| Crystal | Symmetry | Case | Functional | Remark | Top optical phonon [cm⁻¹] |
|---|---|---|---|---|---|
| Ga4AsSb3 | Pmm2 | - | PBEsol | without LO-TO splitting | 240 |
| tetragonal Ir1 Pt1 W2 | P4/mmm, tetragonal | - | r2SCAN | without LO-TO splitting | 186 |
| trigonal Al1 B1 N2 | P3m1, trigonal | -0.5% (0001) biaxial strain | r2SCAN | without LO-TO splitting | 1024 |
| tetragonal Se3 Sn1 | P4/mmm, tetragonal | - | PBEsol | without LO-TO splitting | 175 |